| compound | case | functional | remark | result |
|---|---|---|---|---|
| amorphous phase of Sc2O3 | one Ne atom, at one cell's bottleneck, in a ring of 3 Sc and 3 O atoms, centred 1.8 Å from the nearest atom of the undisturbed glass, closest contact Ne to O 2.15 Å | r2SCAN on r2SCAN+rVV10 geometries | not checked against measurements; a learned potential made the glass | permeation activation energy E_P (maximum along the most favorable pathway through the glass, measured from the free gas) 2.99 eV; activation energy for diffusion, from the most stable site to the top of the easiest path through the glass 1.79 eV |
| reaction Rh(acac)(cod)* → Rh(cyclo[CCH2CH2CHCHCH2CH2CH])(acac)* + H* on Rh(211) precovered with 11.2 B per nm² | 1.78 nm² cell, acac: acetylacetonate, cod: 1,5-cyclooctadiene | RPBE//rev-vdW-DF2 | - | apparent activation barrier, referenced to the gas-phase reactant 1.16 eV |